Simulation summary

| Compound | System | Theory | Remark | Core-level Ga 2p3/2 binding energy (from the vacuum level of the adsorbate-free surface, calibrated to one measured line) [eV] |
|---|---|---|---|---|
| clean (110) surface of GaAs | surface Ga atom (bonded to 3 As, and to Cl of the adsorbate; 0.2 Å below the adsorbate-free surface's top heavy atom) beside reacted SiHCl3 (split into Cl2HSi (on As) and Cl (on Ga)), adsorbed at a surface density of 0.74 × 10¹⁴ per cm² | r²SCAN ΔSCF on r²SCAN+rVV10 geometries | its lab check passed, but had no case like this; its calibration, in a metal, may not carry over; other products may be lower | 1121.98 |
| clean (010) surface of β-Ga2O3 | surface Ga atom (bonded to 3 O, and to F of the adsorbate; 0.1 Å below the adsorbate-free surface's top heavy atom; Ga-O 1.80 to 1.88 Å, Ga-adsorbate F 1.89 Å) beside reacted HF (split into F (on Ga) and H (on O)), adsorbed at a surface density of 0.73 × 10¹⁴ per cm² | PBEsol ΔSCF on r²SCAN+rVV10 geometries | its lab check passed, but had no case like this; the surface is metastable, as it has a lower form; its calibration, in a metal, may not carry over; other products may be lower | 1123.93 |